First-principles data

Q: What does LDA give for PtHgIn (P3m1) (-1.2% (0001) biaxial strain)?
A: The theoretical band gap E_g is 0.00 eV.

Q: What does PBE give for TiSi3O8 (Cmmm)?
A: The theoretical band gap E_g is 1.82 eV.

Task: estimate the PBEsol result for WRuIrCo (Pmmm).
Answer: theoretical band gap E_g 0.00 eV

Q: What does rev-vdW-DF2 give for GeSb2S2Te2 (R3m) (+1% (0001) biaxial strain)?
A: The theoretical band gap E_g is 0.55 eV.

Q: What does PBEsol give for HfNbTi2O8 (Cm) (+0.75% (001) biaxial strain)?
A: The theoretical band gap E_g is 0.00 eV.

Task: estimate the PBEsol result for Cs2ZrF4Br2 (P4/mmm) (+2% uniaxial strain along [001], other dimensions held).
Answer: theoretical band gap E_g 0.00 eV

Q: What does HSE06 give for HfTi3O8 (Cm) (+2.4% biaxial strain in the (001) plane)?
A: The theoretical band gap E_g is 3.42 eV.

Task: estimate the PBE0 result for HfZrPdPtSi2 (Pmc21).
Answer: theoretical band gap E_g 0.00 eV

Q: What does HSE06@PBE give for LiBiI4 (Imma) (-0.5% (001) biaxial strain)?
A: The theoretical band gap E_g is 2.37 eV.

Q: What does HSE03 give for Te3O4 (Pmmm) (at 4 GPa)?
A: The theoretical band gap E_g is 0.37 eV.

Q: What does r2SCAN give for GeSi2 (C2/m) (+1.5% [100] uniaxial strain)?
A: The theoretical band gap E_g is 0.54 eV.

Task: estimate the GW (G0W0@PBE) result for SnPb3O4 (I4mm).
Answer: theoretical band gap E_g 1.33 eV